First-principles data

Q: What does LDA give for perovskite SrTiO3 with 1 Nb for Ti and 1 N for O in 8 formula units (lowest arrangement found, stress-free, space group P1, pseudocubic axes a ≤ b ≤ c) (remark: not checked against measurements)?
A: The unit-cell dimension a is 3.851 Å, the b lattice parameter is 3.851 Å, the cell length c is 3.917 Å, the cell volume divided by the number of formula units is 58.09 Å^3, the average bond angle at the anions bridging octahedra is 168.9 degrees and the max. cell-angle deviation from 90° is 0.1 degrees.